Task: estimate the PBEsol result for K2FeNiCl6 [C2].
Answer: highest zone-centre vibration of the computed cell 357.9 cm⁻¹ and largest spin moment on one atom 3.453 μB

Task: estimate the r2SCAN50+SOC result for Th2S3-type Ti₂O₃ (remark: doubtful).
Answer: calculated widest gap near the Fermi level 3.642 eV
As measured, Ti2O3 (phase not stated) has a band gap of 0.2 eV (semiconducting phase below 390 K).

Task: estimate the HSE06 result for Co2 Cu1 Ta1 [P4/mmm, No. 123].
Answer: density of states within about 0.4 eV of the Fermi level 0.157 states/eV per atom

Q: What does HSE06 give for the (100) surface of GdVO4 [I41/amd] (10.8 Å film)?
A: The magnetic moment is 1.17 μB per atom.

Q: What does BLYP give for Rh5Cu [C2/m] (remark: doubtful: it includes the strain energy of another functional's geometry)?
A: The formation energy is 0.10 eV per atom.

Q: What does PBEsol give for the (100) surface plane of Pb5 S3 Se2 [C2/m, No. 12] (12.2 Å thick layer)?
A: The surface energy is 0.47 J/m².

Q: What does r2SCANh give for a Na(Cu) center in stannite Cu₂CdSnSe₄ (on 1 of 8 sublattice sites)?
A: The calculated gap between filled and empty levels is 0.605 eV.

Q: What does PBEsol give for the (100) surface of ScCuOS [P4/nmm] (12.6 Å film)?
A: The calculated smallest direct gap is 1.391 eV.

Task: estimate the PBEsol result for TiTlSn [P21/m].
Answer: density of states within about 0.4 eV of the Fermi level 0.603 states/eV per atom

Q: What does r2SCAN+rVV10 give for an Au(Pt) center in Pt1 Zn3 [Pmmn, No. 59] (on 1 of 8 sublattice sites)?
A: The density of states within about 0.4 eV of the Fermi level is 0.257 states/eV per atom.

Q: What does MACE-MPA-0 (machine-learned potential) give for a neutral V(Pt) center in Au1 Cu9 Pt2 [P4/mmm, No. 123] (48-atom supercell, elemental reference states)?
A: The formation energy is 1.77 eV.

Task: estimate the r2SCAN result for the (11-20) surface of Zr4GeC2S [P-6m2] (8.4 Å film).
Answer: mean distance to the nearest neighbour 2.335 Å, distance between the film's outermost nuclei 7.210 Å and shortest distance between two atoms 2.183 Å